Computed values

Task: estimate the GAM result for cubic MgK2ZnF6 (space group Fm-3m, cubic).
Answer: B_0 70 GPa

Task: estimate the MACE-MPA-0+D3(BJ) (machine-learned potential) result for Au2SiS3 (space group Cmc21) (remark: doubtful: it relaxed to a cell whose proportions differ from the given one's by over 8%).
Answer: B_0 43 GPa

Task: estimate the HSE06 result for CsScCdF6 (space group P312).
Answer: B_0 26 GPa

Q: What does PET-OMat-S (machine-learned potential) give for monoclinic Cd3HgSTe3 (space group Pm, monoclinic)?
A: The B_0 is 37 GPa.

Q: What does PBEsol give for trigonal SrCaZn2Si2 (space group P-3m1, trigonal)?
A: The B_0 is 57 GPa.

Task: estimate the SevenNet-0 (machine-learned potential) result for orthorhombic Hf2MoSi6 (space group C222, orthorhombic).
Answer: B_0 164 GPa

Task: estimate the PBEsol result for monoclinic In2GaAl2N5 (space group Cm, monoclinic).
Answer: B_0 170 GPa

Task: estimate the SevenNet-0 (machine-learned potential) result for LiK2AlCl6 (space group Fm-3m).
Answer: B_0 27 GPa

Task: estimate the PBEsol result for rhombohedral Ca2CdSO6 (space group R-3, rhombohedral).
Answer: B_0 140 GPa

Task: estimate the SevenNet-l3i5 (machine-learned potential) result for monoclinic SnZnSeTe (space group Pm, monoclinic).
Answer: B_0 11 GPa

Task: estimate the PBEsol result for tetragonal CaY2Cu (space group P4/mmm, tetragonal).
Answer: B_0 41 GPa

Task: estimate the PBEsol result for triclinic W2Al2S3O5 (space group P1, triclinic).
Answer: B_0 136 GPa

Q: What does AM05 give for cubic LiYNiSi (space group F-43m, cubic)?
A: The B_0 is 109 GPa.

Q: What does PBEsol give for Ba2GeSiN4 (space group I-4)?
A: The B_0 is 126 GPa.

Q: What does HISS give for rhombohedral BiGeTe2 (space group R-3m, rhombohedral)?
A: The B_0 is 55 GPa.

Q: What does PET-OMAD-S (machine-learned potential) give for double perovskite Ba2ZnWO6?
A: The B_0 is 135 GPa.